First-principles data

monoclinic SnSO3 (P21/m) was studied in r2SCAN meta-GGA (remark: doubtful), where its angle between the a and c axes of the conventional cell equals 107.8 deg.

monoclinic Ga3B5N6Sb2 (Pm) was studied in DFT (PBEsol), where its angle between the a and c axes of the conventional cell equals 90.56 deg.

Within DFT (PBEsol), Rb2AlGaS4 (C2) (remark: doubtful: the cell may not be fully relaxed) is found to have an angle between the a and c axes of the conventional cell of 90.70 deg.

Within r2SCAN meta-GGA, monoclinic SbNbO4 (C2/c) (remark: doubtful: two programs disagree under PBEsol) is found to have an angle between the a and c axes of the conventional cell of 126.4 deg.

Within HSE06 hybrid DFT, monoclinic Cu4Zn2SnGeSe8 (C2) is found to have an angle between the a and c axes of the conventional cell of 90.01 deg, a min. Ge–1NN distance of 2.404 Å and a maximum first-shell bond length around germanium of 2.405 Å.